Ca₃Al₂P₄ (C2/c, #15) by DFT-HSE06 -> calculated band gap 1.92 eV
YAcO₂Cl₂ (Pmma, #51) by DFT-HSE06 -> calculated band gap 6.23 eV
CsNaCl₂ (Fm3̄m, #225) by DFT-HSE06 -> calculated band gap 5.54 eV
CaBiO₂I (P2₁/m, #11) by r2SCAN+rVV10 -> calculated band gap 3.29 eV